NaMnF₄ in P2₁/c, monoclinic, (101̄) slab, F-terminated, with F and NaMn beneath | r2SCAN+U | computed Eg,surf: 1.70 eV
FeCrF₅ in P1̄, triclinic, (11̄3) slab, F-terminated, with FeCrF₃ beneath | r2SCAN+U | computed Eg,surf: 1.17 eV
Al₂TeS₂ in I4₁md, tetragonal, (100) slab, Al-terminated, with S and Al₂Te₂S₂ beneath | r2SCAN+rVV10 | computed Eg,surf: 1.73 eV
CuIn2PS2 in I-4m2, (001) surface, ending in half a plane of Cu over S | r²SCAN | computed Eg,surf: 0.22 eV
orthorhombic PrGaO₃, (001) slab, terminated by 2 O, with O beneath | r²SCAN (remark: 4f levels left out) | computed Eg,surf: 3.12 eV
In₄GeS₄ in Pa3̄, cubic, (110) slab, terminated by a half-occupied layer of In₂Ge₂S₂, with In beneath | r²SCAN | computed Eg,surf: 1.24 eV
Ca₃HfZr₂N₆ in C2/m, monoclinic, (100) slab, N-terminated, with CaZr, N, N and CaHf beneath | r²SCAN | computed Eg,surf: 0.83 eV
Li4Sr3Si2N6 in C2/m, (110) surface, ending in half a plane of Sr over N | r²SCAN | computed Eg,surf: 0.62 eV
Ba₂ZnF₆ in I4/mmm, tetragonal, (103) slab, terminated by a half-occupied layer of F, with F and F beneath | r²SCAN | computed Eg,surf: 4.95 eV
CsCuBr3 in C2221, (110) surface, ending in Cs over Br | r2SCAN+rVV10 | computed Eg,surf: 0.58 eV
SrPdWO6 in P312, (0001) surface, ending in half a plane of Sr over 3 O | r²SCAN | computed Eg,surf: 1.93 eV
ordered Sr₀.₂Ca₀.₈Se in C2/m, monoclinic, (312̄) slab, SrCa₄Se₅-terminated, with SrCa₄Se₅ beneath | r2SCAN+rVV10 | computed Eg,surf: 2.47 eV